Calculated properties

Calculations on O vacancy decorated with 2 F atoms near the amorphous HfO2/amorphous In2O3 interface (2.0 Å into the amorphous HfO2 from interface 1) with HSE06 (remark: one site in one model; a lower state of another sort isn't counted; a lower structure may be missing; not checked against measurements) yield an E_B (bound if positive) relative to 2 separate interstitial F atoms at 5.1 Å in a-HfO2, for E_F = E_VBM(a-In2O3) of 4.09 eV.